DFT results

diamond cubic Si in #227, Cd on a lattice site (Cd_Si), charge 0, spin 1, about C3v symmetry, nucleus: Si with 4 Si at 2.31 to 2.36 Å, 2.31 Å from the atom with the most spin, mean of 3 alike
functional: PBEsol on HSE06 geometries
remark: the ground state is unsure; the isotropic part lacks core polarization
isotropic hyperfine constant a(²⁹Si): 2.16 MHz
²⁹Si dipolar hyperfine coupling T (A∥ = a_iso + 2T): -0.71 MHz

4H-SiC in P63mc, B on C's site next to interstitial C, 4H polytype, charge 0, spin 1/2, on the quasi-cubic site of C, about Cs symmetry, nucleus: Si with 4 C at 1.91 to 1.94 Å, 2.49 Å from the atom with the most spin
functional: DD-PBE0 on HSE06 geometries
remark: this charge is never the stable one; the isotropic part lacks core polarization
isotropic hyperfine constant a(²⁹Si): 6.92 MHz
²⁹Si dipolar hyperfine coupling T (A∥ = a_iso + 2T): -3.00 MHz

β-Si3N4 in P63/m, P on Si's site, charge 0, spin 1/2, about C1 symmetry, nucleus: Si with 4 N at 1.72 to 1.74 Å, 3.13 Å from the atom with the most spin
functional: r2SCAN on HSE06 geometries
remark: this charge is never the stable one; the isotropic part lacks core polarization
isotropic hyperfine constant a(²⁹Si): -100 MHz
²⁹Si dipolar hyperfine coupling T (A∥ = a_iso + 2T): -5.39 MHz

low quartz (SiO2), Se dopant on an O site (Se_O), charge +1, spin 1/2, about C1 symmetry, nucleus: Si with 3 O at 1.58 to 1.59 Å and 1 Se at 2.28 Å, 2.28 Å from the atom with the most spin, mean of 2 alike
functional: r2SCAN on HSE06 geometries
remark: the isotropic part lacks core polarization
isotropic hyperfine constant a(²⁹Si): 22.7 MHz
²⁹Si dipolar hyperfine coupling T (A∥ = a_iso + 2T): 0.78 MHz

zircon-type HfSiO4, F dopant on an O site (F_O), charge 0, spin 1/2, about Cs symmetry, nucleus: Si with 3 O at 1.61 to 1.62 Å and 1 Si at 2.66 Å, with the most spin
functional: r2SCAN on HSE06 geometries
remark: this charge is never the stable one; the isotropic part lacks core polarization
isotropic hyperfine constant a(²⁹Si): -808 MHz
²⁹Si dipolar hyperfine coupling T (A∥ = a_iso + 2T): -48.6 MHz

zinc-blende SiGe in F-43m, vacancy of Ge, an ordered alloy, charge -1, spin 1/2, about Cs symmetry, nucleus: Si with 3 Ge at 2.42 to 2.47 Å, 3.33 Å from the atom with the most spin
functional: DD-PBE0 on HSE06 geometries
remark: a lower, rearranged state exists; the state is in doubt; the ground state is unsure; the isotropic part lacks core polarization
isotropic hyperfine constant a(²⁹Si): -325 MHz
²⁹Si dipolar hyperfine coupling T (A∥ = a_iso + 2T): -16.5 MHz

α-Al2O3, Si–vacancy complex (Si_Al–V_Al), charge +1, spin 3/2, about C3 symmetry, nucleus: Si with 6 O at 1.77 to 1.87 Å, part of the defect, 3.8 Å from the atom with the most spin
functional: DD-PBE0 on HSE06 geometries
remark: the ground state is unsure; the isotropic part lacks core polarization
isotropic hyperfine constant a(²⁹Si): 0.48 MHz
²⁹Si dipolar hyperfine coupling T (A∥ = a_iso + 2T): -0.17 MHz

Si2N2O in Cmc21, O on N's site next to a vacancy of Si, charge 0, spin 1/2, about C1 symmetry, nucleus: Si with 1 O at 1.61 Å and 3 N at 1.69 to 1.79 Å, 2.51 Å from the atom with the most spin
functional: PBEsol on HSE06 geometries
remark: the isotropic part lacks core polarization
isotropic hyperfine constant a(²⁹Si): -12.6 MHz
²⁹Si dipolar hyperfine coupling T (A∥ = a_iso + 2T): -1.56 MHz